Task: estimate the r2SCAN+rVV10 result for iron at the molybdenum position (Fe_Mo) (site 2 of 4) in Mo4S3Se2Te3 (P3m1) (1/12 substitution) (remark: doubtful: it includes the strain energy of another functional's geometry).
Answer: substitution energy 2.2 eV

Task: estimate the SevenNet-l3i5 (machine-learned potential) result for arsenic at the silicon position (As_Si) in C3Si (P3m1) (1/9 substitution).
Answer: substitution energy 1.9 eV

Task: estimate the PBEsol result for Sb substituting for Si in beta-MoSi2 (P6222) (1 in 18).
Answer: substitution energy 3.0 eV

Task: estimate the LDA result for silver at the zinc position (Ag_Zn) in CdZnTe2 (R3m) (1/7 substitution) (remark: doubtful: it includes the strain energy of another functional's geometry).
Answer: substitution energy 1.1 eV